According to r²SCAN+rVV10, a Ta atom (in Cl4Ta; bonded to 4 Cl, and to 3 Pt of the surface) of the adsorbed product of the step TaCl5 → TaCl4* + Cl* on bare Pt(111) (coverage 0.94 per nm²) (remark: the program warned about the relaxation's electronic state; the product may have lower forms) has a shortest Ta-Cl bond distance of 2.31 Å, a d_max(Ta–Cl) of 2.54 Å, a smallest r(Ta–Pt) to a substrate atom of 2.59 Å, a largest Ta(adsorbate)–Pt(surface) bond distance of 2.91 Å and a z coordinate relative to the highest non-hydrogen atom of the slab without adsorbate of 2.3 Å.